SG4 predicts that rutile O₂Pb ((110)-plane biaxial strain: +1.5%) has an E_strain of 6.308 meV/atom and a direction-averaged in-plane stress σip (positive for tension) of 4.926 GPa.
PBEsol gives BeBrCl₂Cs in No. 9 ([100] axis strained uniaxially by +1.2%) an E_strain of 0.228 meV/atom and a uniaxial stress (+ tensile, − compressive) of 0.194 GPa.